DFT results

According to rev-vdW-DF2, Rh(CH₂CHCH₂)₃_ads on rhodium (111) has a d_C–H of the adsorbed species of 1.24 Å.